Ba2SrS3 [P-3m1] by MS0 -> CBM effective mass 0.46 m_e